Q: What does PBEsol give for monoclinic GaGe11 (#8)?
A: The mean distance d_avg of the 8 nearest atoms from the Ge site is 2.817 angstrom.

Q: What does PBE give for monoclinic Hf2ZrGeO8 (#8)?
A: The mean distance d_avg of the 8 nearest atoms from the Ge site is 2.282 angstrom.